Experiment gives DyNi2B2C (I4/mmm) a bulk modulus of 200 GPa. With r2SCAN, we obtain for DyNi2B2C in I4/mmm a bulk elastic modulus of 197 GPa.
Calculations on AcCoC2 in P41 with r²SCAN+rVV10 yield a bulk elastic modulus of 145 GPa.
Calculations on LiCaTa2O4F in P-6c2 with r2SCAN yield a bulk elastic modulus of 130 GPa.
Calculations on AcTe in Pm-3m with r2SCAN yield a bulk elastic modulus of 53 GPa.
With r2SCAN, we obtain for orthorhombic perovskite SrTcO3 in Pnma a bulk elastic modulus of 187 GPa.
With r2SCAN, we obtain for RuBe4Si in F-43m a bulk elastic modulus of 199 GPa.
With r²SCAN+D4, we obtain for TiNb2 in P-3m1 a bulk elastic modulus of 155 GPa.
With r2SCAN, we obtain for ZnSc4N3 in P63/mmc a bulk elastic modulus of 138 GPa.